Within RPBE//r2SCAN+rVV10, the etch step (*N)2(*NH)SiF + HF(g) → (*N)2SiF2···*NH2 (HF adding across the Si-N back bond (to *NH), with a neighbouring group of the surface as the proton's relay) on OH/NH-terminated β-Si3N4(0001) (6.0 OH/nm², 6.0 NH/nm²) (1.50 nm² surface cell) (remark: not checked against measurements; the surface is metastable, as it has a lower form) is found to have an initial-state adsorption energy Ead (negative for binding) of -0.30 eV. A Ta atom (in C8H20N2OTa; bonded to 2 N and O, and to 2 O of the surface) of the adsorbed product of the step O-Ta(NtBu)(NEt2)2* + H2O → O-Ta(NtBu)(NEt2)(OH)* + HNEt2 (earlier: Ta(NtBu)(NEt2)3 binds at O-H and loses NEt2 as HNEt2) on (0001)-oriented hexagonal La2O3 with a hydroxylated surface carrying 10.0 OH sites per nm² (coverage 0.83 × 10¹⁴ cm⁻²) was studied in HSE06 ΔSCF on r2SCAN+rVV10 geometries (remark: its lab check passed, but had no case like this; one of several forms of this termination; the surface is metastable, as it has a lower form; its calibration, in a metal, may not carry over; the product may have lower forms; a little less sure, as it converged slowly; less sure for a transition metal in a compound), where its BE(Ta 4f7/2) relative to E_vac of the surface prior to adsorption (single-line experimental calibration) equals 27.98 eV. Within LAK on r2SCAN geometries, an O atom (bonded to 3 In; 2.91 Å from the defect) at interstitial H (charge -1; as H on metal; nearest metals In at 1.9 Å, In at 2.0 Å, Ga at 2.7 Å, In at 3.2 Å and In at 3.2 Å) in amorphous indium-gallium oxide (3:1 In:Ga) (remark: such values missed their lab check; a learned potential made the glass; usually not the lowest form at this charge; includes a lasting rearrangement of the glass) is found to have a ¹⁷O quadrupole coupling constant (C_Q) of 4.21 MHz. Within HSE, B on C's site next to Cl on C's site in 4H-SiC [P63mc] (4H polytype, charge +1, spin 1/2, on the hexagonal site of C and the quasi-cubic site of C, about Cs symmetry, nucleus: C with 4 Si at 1.88 Å, 4.36 Å from the atom with the most spin) is found to have a smallest-magnitude principal value of the ¹³C hyperfine tensor of 18.1 MHz, an intermediate-magnitude principal value of the ¹³C hyperfine tensor of 18.2 MHz, a largest-magnitude principal value of the ¹³C hyperfine tensor of 23.4 MHz and a core-polarization contribution to the ¹³C isotropic hyperfine coupling constant of -1.44 MHz. Within HSE06 on r2SCAN+rVV10 geometries, a bilayer of H-MoSeTe (Se-Mo-Te from the bottom) on H-MoSeTe (Te-Mo-Se from the bottom) in AbA CbC stacking (site letters run upward through the stack, cations lowercase and anions uppercase) (remark: not checked against measurements) is found to have a valence-band maximum (VBM) at Γ vs. vacuum above the slab of -4.514 eV, a contribution of layer 1 from the bottom to the valence band maximum of 50 %, a contribution of layer 2 from the bottom to the valence band maximum of 50 %, a CBM energy at the K point referenced to the top-surface vacuum level of -3.374 eV, a wavefunction weight on layer 1 from the bottom at the conduction band edge Ec of 50 % and a wavefunction weight on layer 2 from the bottom at the conduction band edge Ec of 50 %. Within PBEsol on r2SCAN geometries, an Al atom dissolved interstitially in amorphous Ta36Si14N50 (optimized from starting points in the largest free-volume pockets, avg. over sites) (remark: not checked against measurements; a learned potential made the glass; the glass settled further at some sites; an estimate, as the glass settled further at some sites) is found to have an E_sol (ref. bulk Al) of -0.59 eV. Cd replacing Ga next to Ca replacing Ga in wurtzite GaN (charge -1, spin 1/2, about Cs symmetry, nucleus: Ga with 4 N at 1.90 to 1.96 Å, 3.55 Å from the atom with the most spin, mean of 2 alike) was studied in PBEsol on HSE06 geometries, where its CQ(⁶⁹Ga) equals -11.3 MHz and its net spin within the atom's Voronoi cell equals -0.001 electrons. V_O + 2 F near the amorphous HfO2/amorphous SiO2 interface, model 2 (0.3 angstroms inside the HfO2 (amorphous) from interface 1) was studied in HSE (remark: one site in one model; a lower structure may be missing; not checked against measurements), where its passivation energy gain relative to 2 free F atoms (positive = bound), for the Fermi level at EV in a-HfO2 equals 3.93 eV and its total energy gain from adding 2 free F atoms, with the Fermi level in the middle of the gap of amorphous HfO2 equals 9.48 eV. A Sb atom (in C4H12N2Sb; bonded to 2 N, and to O of the surface) of the adsorbed product of the step O-H* + Sb(NMe2)3 → O-Sb(NMe2)2* + HNMe2 on hydroxyl-covered monoclinic HfO2(-111) with OH densities of 2.3 nm⁻² (terminal) and 2.3 nm⁻² (bridging) (coverage 0.76 × 10¹⁴ cm⁻²) was studied in HSE06 ΔSCF on r2SCAN+rVV10 geometries (remark: its lab check passed, but had no case like this; its calibration, in a metal, may not carry over; the product may have lower forms; less sure, as electrons probably drifted into a level that the hole pulls down), where its BE(Sb 3d5/2) relative to E_vac of the surface prior to adsorption (single-line experimental calibration) equals 535.40 eV. Within transition-state theory on RPBE with r2SCAN+rVV10's prefactor, a single Pd adatom at an A step (with a square microfacet) of Au(111) (remark: the same calculation in r2SCAN+rVV10 missed its lab check on barriers; the prefactor is assumed, and may be tenfold off; only a scale, as the barrier is under 3 kT) is found to have a step-edge exchange rate per path for adatom descent at 400 °C of 1.3e+11 s⁻¹. Within ωB97M-V/C-PCM//B3LYP-D4, the wet chemical oxidation of the Ge-Si bond in SiGe (cluster model GeH2F-SiH3) by aqueous H2O2 (3 extra explicit H2O, [etchant] = 1 M, multistep oxidation pathway) (remark: this method missed its lab check; in ωB97M-V/SMD it lies below a neighboring minimum, so is no barrier from that side) is found to have a relative Gibbs energy of TS1 (Si-O bond forming and H transfer, 25 °C, separated reactants taken as zero) of 62.9 kJ mol⁻¹. Within r²SCAN, interstitial N next to Y replacing Al in wurtzite AlN [#186] (lowest-energy configuration for each charge state) (remark: not checked against measurements) is found to have a relaxation volume in charge state -1 with the Fermi level at the valence band maximum of 22.5 Å^3, a defect relaxation volume in charge state -1 at EF = E_CBM of 15.7 Å^3, a gradient of formation energy against tensile biaxial strain, (001) plane, charge -1, p-type limit (EF at VBM) of -735 meV/%, a dE_f/dε for uniaxial stress ∥ [100] (ε > 0 in tension, q = -1, EF = E_VBM, min. over orientations) of -263 meV/% and a maximum strain derivative of the defect formation energy over orientations, uniaxial tension along [100], charge state -1, Fermi level at the VBM of -261 meV/%. Within r2SCAN+rVV10, the band of the twist of CH2 bonded to two C (mixed with the rock of CH3 bonded to C; one mode per cell) at the reacting site after the step O-H* + Ru(EtCp)2 → O-Ru(EtCp)* + EtCpH on hydroxylated α-Al2O3(0001), with 15.3 bridging OH per nm² (1.4 nm² cell) (remark: such values missed their lab check in r2SCAN+rVV10; the product may have lower forms) is found to have a harmonic frequency of 1276 cm-1 and a harmonic frequency with H replaced by D of 978 cm-1. Within r²SCAN, a Ga atom (bonded to 5 O; 3.80 Å from the defect) at an O vacancy with one H 4.0 Å away (charge +1; as H on metal; the missing O was bonded to 1 In and 2 Zn; the metals nearest to the vacant site are Zn at 1.8 Å, In at 2.2 Å, Zn at 2.3 Å, In at 2.8 Å and Ga at 3.1 Å) in a-InGaZnO4 model prepared by cooling at 270 K/ps (remark: not checked against measurements; a learned potential made the glass; includes a lasting rearrangement of the glass; without the cell's charged background, about 0.2 eV higher per unit of positive charge; with the core hole its sign may differ) is found to have an initial-state Ga 1s core-level binding energy shift relative to the Ga average in the defect-free film of -0.22 eV and an initial-state Ga 1s core-level binding energy shift relative to the same atom in the defect-free structure of -0.11 eV. Within rev-vdW-DF2, the reaction Co(iPr-amd)2* → Co(CH3CH(CH3)NC(CH3)NC(CH3)CH3)(iPr-amd)* + H* on Co/Si-terminated CoSi(100) precovered with 1.9 N(CH3)2 per nm² (1.56 nm² cell, iPr-amd: N,N'-diisopropylacetamidinate) (remark: this method missed its lab check on clean surfaces' barriers; the barrier may be far too high, as the path may not begin at the reactant's lowest pose) is found to have a transition-state energy relative to the gas-phase reactant of -0.89 eV and a transition-state energy relative to that on the clean surface, both referenced to the gas phase of 2.69 eV. Within optB86b-vdW on r2SCAN geometries, Ta diffusion via vacancies in MoP [#187] (Mo-site substitutional–vacancy pair, vacancy also on the Mo site) (remark: not checked against measurements; a structure wasn't relaxed in its final electronic state; activation energies built on it missed their lab check) is found to have an in-plane migration barrier, (001) plane of 4.09 eV, an upper bound on the 3D migration barrier of 5.82 eV and a highest saddle-point energy for solute jumps, relative to the most stable solute–vacancy pair of 4.07 eV.